DFT results

Calculations on a C atom occupying a N lattice site next to a N vacancy in boron nitride [F-43m] (Cs-symmetric defect, net charge +1) with HSE06 at r2SCAN's lattice yield a shortest C–B bond length at the defect of 1.493 angstrom.